## SiO2(101) surface (α-cristobalite) bearing 4.9 OH/nm² as single silanols, reaction O-SiMe3* + Zr(NMe2)4 → O-Zr(NMe2)3* + SiMe3(NMe2) (inhibitor's displacement; following O-H* + SiMe3(NMe2) → O-SiMe3* + HNMe2; the grafted Si is bonded to one O of the surface), in-plane supercell area 1.63 nm²
r²SCAN+rVV10 results
remark: not checked against measurements; a barrierless path may exist; the saddle may be that of another motion
activation barrier from the adsorbed state: 1.80 eV
E_TS relative to separated reactants: 0.77 eV